Calculated properties

## CH3C(CH)O adspecies on the Al termination of NiAl(100)
r2SCAN+rVV10//rev-vdW-DF2 results
remark: the same calculation in rev-vdW-DF2 missed its lab check
formation energy taking CH4(g), H2O(g) and H2(g) as reference states: 1.14 eV

## phosphorus diffusion along the coincidence-site-lattice interface between iridium (111) and nitrogen-terminated TiN(111), 16:13 lattice match, 13.9° rotation, strains of 0.8% and 0.8% in TiN
DFT-PBEsol results
remark: the same calculation in r2SCAN missed its lab check; an idealized interface
E_m of the substitutional P–Ir vacancy pair along [-101]: 2.01 eV
E_m of the substitutional P–Ir vacancy pair along [1-21]: 2.01 eV
P interstitial(cy) migration barrier along [-101]: 1.55 eV
P interstitial(cy) migration barrier along [1-21]: 1.55 eV

## tetragonal SrTiO3 (space group I4/mcm), vacancy of Ti, net spin 1 μB at charge -3 and 0 μB at charge -4
hybrid DFT (HSE06) results
remark: one charge is never the lowest (negative U); depends on the cell's size; may include a distortion of the host itself; from an extrapolated curve; such barriers missed their lab check, and real ones can be far lower
nonradiative electron capture barrier in the Marcus approximation, charge state -3 before capture: 0.21 eV
classical activation energy for hole capture at charge -4, from the CC diagram: 0.16 eV
Marcus activation energy for hole capture by the defect in charge state -4: 0.18 eV

## InGaAs2, recoiling In atom, CuAu-ordered zinc blende structure, bonded to 4 As, 144-atom cell at 0 K, kicked about 3° off [001], 50° from pointing at a bonded neighbour, on a line that passes 2.0 Å from the As atom 1.7 Å ahead, one trajectory after a recoil of 18.8 eV
r2SCAN molecular dynamics results
recoil atom kinetic energy after 838.92 fs: 0.18 eV
recoil atom kinetic energy after 1251.42 fs: 0.07 eV

## gas-phase dissociative ionization e⁻ + Mg(SiMe3)Cl → Mg(SiMe3) + Cl⁺ + 2 e⁻
ωB97M-V//ωB97X-D3(BJ) results
remark: not checked against measurements
thermochemical threshold at 0 K: 17.94 eV

## a-Ga-Zn-O (cation ratio Ga:Zn = 1:2), O atom (bonded to 1 Ga and 3 Zn; 3.86 Å from the defect) at interstitial H (charge +1; as a hydroxyl; nearest metals Zn at 2.5 Å, Ga at 2.5 Å, Zn at 2.6 Å, Zn at 2.9 Å and Zn at 3.1 Å)
HSE06 on r2SCAN geometries results
remark: such values missed their lab check; a learned potential made the glass
¹⁷O QCC (C_Q): -2.86 MHz

## the aqueous cleavage of the Sn-O bond of Sn(OH)3-OGa(OH)2(H2O) (a cluster model of an oxide of In, Ga, Zn or Sn, such as IGZO or ITO) by HF with H3O⁺, 3 further explicit waters, etchant at 1 mol/L, its parts already together, a path on which the metal first binds the new group
ωB97M-V/SMD//B3LYP-D4 results
remark: this method missed its lab check; the metal has fewer neighbors than in many solids, so may react far more easily than its film; the metal may hold too few waters; ωB97M-V's barriers on metals are below measured ones; forms with a further bridge, which can be much lower, were left out
in vacuo electronic energy contribution to the free energy of activation at 25 °C: 3.8 kJ mol⁻¹
continuum solvation contribution to the Gibbs energy of activation at 25 °C: 55.4 kJ mol⁻¹
zero-point component ΔE_ZPE of the Gibbs activation energy at 25 °C: -0.1 kJ mol⁻¹
thermal enthalpy component of the free energy barrier at 25 °C: -0.8 kJ mol⁻¹
−TΔ‡S (25 °C): 0.2 kJ mol⁻¹

## bare β-Si3N4(0001), band of the symmetric C-H stretch of CH3 bonded to Si (one mode per cell) at the reacting site after the step SiMe3(NMe2) → SiMe3* + NMe2*, 1.5 nm² cell
r2SCAN+rVV10 results
remark: such values missed their lab check in r2SCAN+rVV10; the product may have lower forms
ω_harm: 3018 cm-1
anharmonic frequency (Morse estimate): 2893 cm-1
ν̃_harm with H replaced by ²H: 2173 cm-1

## ZrC (space group Fm-3m), in tension along [111], other stresses relaxed
DFT (r2SCAN) results
lateral strain ε_lat normal to the plane containing the load axis and [1-10] at 15% longitudinal tensile strain: -2.1 %

## a-In-Zn-O (cation ratio In:Zn = 5:1), In atom (bonded to 6 O; to 5 O without the defect; 3.52 Å from the defect) at interstitial H (charge -1; as a hydroxyl; nearest metals Zn at 2.3 Å, Zn at 2.6 Å, In at 2.7 Å, In at 2.7 Å and In at 3.0 Å)
DFT (r2SCAN) results
remark: such values missed their lab check, which had only other elements; a learned potential made the glass; it may ionize in a larger cell; metals trap two of the electrons, and in HSE06 such forms are almost never as stable as charge +1; includes a lasting rearrangement of the glass
¹¹⁵In NQCC (C_Q): -223 MHz
asymmetry parameter of the nuclear quadrupole interaction: 0.60

## intermediate of the gas-phase oxidative addition Ir(C2H4)Cp + CH4 → IrH(C2H4)(CH3)Cp, singlet state, old and new bonds both present
ωB97M-V//ωB97X-D3(BJ) results
remark: not checked against measurements
H − H(separated reactants) at 298 K: -32.6 kJ mol⁻¹

## zircon-type HfSiO4, Co substitutional on Hf, charge -1, spin 2, about C2v symmetry, nucleus: Co with 6 O at 2.03 to 2.12 Å, part of the defect and with the most spin
r2SCAN on HSE06 geometries results
remark: not checked against measurements
C_Q(⁵⁹Co): 186 MHz

## non-crystalline In–Ga–Zn oxide with [In]:[Ga]:[Zn] = 2:3:1, O atom (bonded to 1 In and 2 Ga; 3.34 Å from the defect) at an O vacancy (charge +2; the missing O was bonded to 2 Ga and 1 Zn; nearest metals Zn at 2.2 Å, In at 2.5 Å, Ga at 2.7 Å, Ga at 3.0 Å and Zn at 3.2 Å)
DFT (r2SCAN) results
remark: such values missed their lab check; a learned potential made the glass
¹⁷O QCC (C_Q): 4.80 MHz
asymmetry parameter of the nuclear quadrupole interaction: 0.52

## aqueous Zr–N bond cleavage by H2O in ZrF3-NHZr(OH)3 (oxidized Zr nitride surface cluster), hydrolysis in pure water, 3 additional explicit water molecules
ωB97M-V/SMD//B3LYP-D4 results
remark: this method missed its lab check; the metal has fewer neighbors than in many solids, so may react far more easily than its film; the metal may hold too few waters; ωB97M-V's barriers on metals are below measured ones; forms with a further bridge, which can be much lower, were left out
largest free energy barrier at 25 °C measured from the reactants or any preceding minimum: 58.3 kJ mol⁻¹
lg(k/s⁻¹) per bond from Eyring theory in pure H2O at 25 °C: 2.6

## AlN(10-10), with one OH on each top Al and one H on each top N, surface O atom (bonded to Al, and to B of the adsorbate; 0.1 Å below the adsorbate-free surface's top heavy atom) beside intact adsorbed BCl3, coverage 1.08 per nm²
r2SCAN on r2SCAN+rVV10 geometries results
remark: the surface is metastable, as it has a lower form; a bond of the surface opens
O Bader charge (ground state): -1.64 e
atoms-in-molecules (AIM) charge on O with the core vacancy present and its charge counted: -0.94 e

## non-crystalline In–Ga–Zn oxide with [In]:[Ga]:[Zn] = 4:1:1, O atom (bonded to 4 In; 3.07 Å from the defect) at an O vacancy with one H 4.2 Å away (charge -1; as H on metal; the missing O was bonded to 1 In and 2 Ga; the metals nearest to the vacant site are Zn at 1.7 Å, In at 1.8 Å, In at 2.3 Å, In at 2.4 Å and Ga at 3.5 Å)
HSE06 on r2SCAN geometries results
remark: such values missed their lab check; a learned potential made the glass; metals trap two of the electrons, and in HSE06 such forms are almost never as stable as charge +1
¹⁷O QCC (C_Q): -2.03 MHz

## theta-Al2O3, Mg substitutional on Al next to a Mg substitutional on Al, most stable configuration of each charge state
HSEsol results
remark: the pair may not be bound; the supercell may bias an open shell's anisotropy; not checked against measurements
lowest principal value of the defect elastic dipole, q = -1, Fermi energy at the valence-band maximum (expansion positive): 12.0 eV
second-largest principal value of the elastic dipole tensor P_ij at q = -1 with the Fermi level at the valence band edge (positive sign for expansion): 13.4 eV
maximum principal elastic dipole, charge -1, E_F − E_VBM = 0 (positive for expansion): 18.7 eV

## low-cristobalite SiO2 (101) facet carrying trimethylsilyloxy groups at 2.4/nm² and OH at 2.4/nm², O atom (in a molecule with no bond to the surface; bonded to C and Hf; one of 4 alike) of intact adsorbed Hf(OMe)4, surface concentration Γ = 0.61 nm⁻²
PBEsol ΔSCF on r2SCAN+rVV10 geometries results
remark: not checked against measurements; one of several forms of this termination
ΔBE(O 1s) vs. O bonded to C and Hf in Hf(OMe)4(g): -0.49 eV

## cubic Zn7MgSe8 (space group F-43m, cubic), interstitial Cr atom, ordered phase of the alloy
hybrid DFT (HSE06) results
remark: a lower state may be missing; a further charge may be stable; this method missed its lab check
most positive stable charge: 2 e
minimum stable charge state: 0.00 e

## rutile GeO2, Al substitutional on Ge next to an Al substitutional on Ge, charge 0, spin 1, about Cs symmetry, nucleus: O with 3 Ge at 1.89 to 1.90 Å, 4.84 Å from the atom with the most spin, mean of 2 alike
hybrid DFT (HSE06) results
a_iso(¹⁷O): -1.46 MHz
A_dip(¹⁷O) (A∥ = A_iso + 2A_dip): -2.53 MHz
electric quadrupole interaction constant eQV_zz/h of O-17: 7.71 MHz
nuclear quadrupole coupling asymmetry η: 0.18
Voronoi atomic spin population ρ: 0.026 electrons
local s-channel spin population (PAW-sphere projection): 0.001 electrons

## CH2CCHNH2 on Al/Cu-terminated θ-CuAl2(101)
rev-vdW-DF2 results
d_min(C–Al), adsorbate C to surface Al: 2.03 angstrom
d_min(C–Cu), adsorbate C to surface Cu: 2.20 angstrom
d_min(N–Al), adsorbate N to surface Al: 2.02 angstrom
maximum C-H bond length within the adsorbate: 1.10 angstrom
length of the longest C-C bond within the adsorbed species: 1.49 angstrom
adsorbate C–N bond length: 1.48 angstrom

## the reaction Hf(NH3)F2* → Hf(NH2)(HF)F* on Hf/N-terminated HfN(100)
harmonic transition-state theory on optB88-vdW//rev-vdW-DF2 results
remark: the same calculation in rev-vdW-DF2 missed its lab check on barriers; the path's real top is probably higher; probably too high; only an estimate, as no saddle converged
log10(k_f/s⁻¹) at 200 °C: -12.9
log10(k_f/s⁻¹) at 300 °C: -8.2
log10(k_f/s⁻¹) at 400 °C: -4.8
lg(k_rev/s⁻¹) at 300 °C: 4.9

## β-Ga2O3 (space group C2/m), N on O's site, threefold (two tetrahedral Ga neighbors) O site, charge -1
HSE06 (partly with r2SCAN force constants) + T-matrix results
remark: not checked against measurements; the defect's scattering is probably a little low; a charged defect's resonance can depend on the cell's size
first (lowest) phonon-scattering resonance frequency, from phase shifts, whether sharp or broad: 5.7 THz

## amorphous HfO2 surface carrying 6.7 × 10¹⁴ OH/cm², band of the antisymmetric Mo-O stretch of O bonded to Hf and Mo (one mode per cell) at the reacting site after the step O-H* + MoO2Cl2 → O-MoO2Cl* + HCl, cell area 1.2 nm²
rev-vdW-DF2 results
remark: one small patch, and a learned potential made the glass; the product may have lower forms
mean bond distance of the stretching bonds: 1.798 angstrom

## parallel bilayer of CdI2-type ZnBr2 on HfSe2 midway between AbC AbC and AbC BcA stacking, stacking notation starts at the bottom, capitals mark anions, common in-plane lattice imposed on the layers
rev-vdW-DF2 results
remark: not checked against measurements; sensitive to the choice of valence shells
stacking energy relative to AbC AbC: 18.17 meV per unit cell
distance from the top atomic plane of the lower layer to the bottom atomic plane of the upper layer: 3.280 angstrom

## uncharged aqueous species [Ce(C10H12N2O8)(H2O)2], distorted dodecahedral, singlet, ligand bound by 2 amine N and 4 carboxyl O; ligand, in any protonation state: ethylenediaminetetraacetate
B3LYP-D4/C-PCM with no outer waters results
largest harmonic vibrational wave number ν̃: 3825 cm-1

## single W adatom at a close-packed step of Nb(110)
DFT-PBEsol results
remark: the same calculation in r2SCAN+rVV10 missed its lab check on barriers; the adatom is metastable, as it's lower once it enters or rearranges the surface
terrace migration energy for hopping, upper terrace: 0.479 eV
activation energy for adatom hopping along the foot of the step: 0.509 eV
barrier for adatom descent by rolling over the step edge, from the upper-edge site: 1.980 eV
Ehrlich–Schwoebel barrier for hopping (step-descent saddle energy minus terrace saddle energy): 1.270 eV
E_a for step descent by exchange (initial state at the upper step edge): 0.096 eV
ΔE_ES for the exchange mechanism, E_TS(descent) − E_TS(terrace): -0.613 eV

## Ni-doped Σ13 (431)[-111] symmetric tilt grain boundary of bcc Mo, substitutional solute on the Mo site, 3.95 atoms nm⁻²
PBEsol + Landauer transport results
remark: the same calculation in r2SCAN missed its lab check on pure metals' clean boundaries; may not be converged
ΔRA relative to the clean boundary: 0.047 fΩ m²
specific resistance: 0.818 fΩ m²
average probability of electron reflection: 50.1 %
area-normalised Landauer conductance, G/A: 0.6118 ×10¹⁵ S/m²

## gaseous RhCp(CO)(NMe3), name: carbonyl(cyclopentadienyl)(trimethylamine)rhodium
binary-encounter-Bethe (BEB) theory on G0W0 levels//ωB97X-D3(BJ) results
remark: not checked against measurements
k_iz (Maxwellian, T_e = 2 eV): 2.6e-15 m³/s
k_iz (Maxwellian, T_e = 3 eV): 1.3e-14 m³/s
k_iz (Maxwellian, T_e = 5 eV): 6.3e-14 m³/s
k_iz (Maxwellian, T_e = 10 eV): 2.7e-13 m³/s

## SiH3CH3* → SiH2CH3* + H* step on RhSi(011) with Si termination, MnP prototype, axes b < a < c, and 20.2 Rh per nm² preadsorbed, surface cell area 1.58 nm²
r2SCAN+rVV10//rev-vdW-DF2 results
remark: the same calculation in rev-vdW-DF2 missed its lab check on clean surfaces' barriers; it may split as it lands; the saddle has no imaginary mode on a rigid slab; the saddle is mainly another motion than the bond's breaking; further bonds break past the saddle
activation energy (E_a) relative to the adsorbed reactant state: 0.02 eV

## a-In-Zn-O (cation ratio In:Zn = 1:2), Zn atom (neighbours O at 1.85, 1.87 and 2.02 Å; nearest metal Zn at 2.75 Å; 2.18 Å from the defect) at an O vacancy (charge +2; the missing O was bonded to 3 Zn; nearest metals Zn at 2.1 Å, Zn at 2.2 Å, Zn at 2.8 Å, Zn at 2.8 Å and Zn at 3.2 Å)
LAK ΔSCF on r2SCAN geometries results
remark: not checked against measurements; a learned potential made the glass; without the cell's charged background, about 0.2 eV higher per unit of positive charge
Zn 2p binding energy relative to the average for zinc in the defect-free film: 1.26 eV

## F-43m SiGe containing 3.7×10²⁰ cm⁻³ of Pb_Ge defects (1.56% of Ge sites), chemically ordered alloy, periodic neutral impurities, r2SCAN lattice of the undoped host, spin-orbit coupling neglected
LAK on r2SCAN geometries results
remark: not checked against measurements
number of free carriers per dopant atom in the host bands: 0.00